First-principles data

Within r2SCAN meta-GGA, Rb3NiO2(TeO3) (space group P-1) is found to have a total magnetic moment per atom of 0.10 μB/atom.
Within r2SCAN meta-GGA, Na₃AgC₄ (space group C2/m) is found to have a total magnetic moment per atom of 0.00 μB/atom.